First-principles data

At the DFT-HSE06 level, a (110)-cut slab of MgSbSe2Br (ca. 11 Å thick, in the ordered crystal's own setting, outermost Br sites occupied by Cl) shows a calculated smallest direct gap of 2.461 eV. At the DFT-HSE06 level, a (010) film of Mg2BN2Br (about 10 Å thick, with P for the outermost B) shows a calculated smallest direct gap of 2.933 eV.